LDA predicts that a parallel bilayer of ZrS2 on H-MoTe2 midway between AbA BcA and AbA CaB stacking (sites labeled bottom to top, uppercase for anions and lowercase for cations, strained to the same lattice parameter) (remark: not checked against measurements; rough, as the gap is nearly or fully closed) has an energy relative to AbA BcA stacking of 42.09 meV per unit cell, an interlayer spacing between the facing atomic planes of 3.140 Å and an electrostatic potential step (vacuum above minus below) of -484.9 mV.
r2SCAN+rVV10 gives a bilayer of PtSSe (S-Pt-Se from the bottom) on H-MoTe2 in AbA CaB stacking (sites labeled bottom to top, uppercase for anions and lowercase for cations, strained to the same lattice parameter) (remark: not checked against measurements) an energy relative to AbA BcA stacking of 17.14 meV per unit cell, an interlayer spacing between the facing atomic planes of 3.218 Å, an electrostatic potential step (vacuum above minus below) of 450.9 mV, an interlayer shear mode of rigid layers of 15.0 cm-1, an interlayer breathing mode of rigid layers of 25.5 cm-1 and an electron transfer from the lower layer to the upper of 8.50 ×10¹² cm⁻².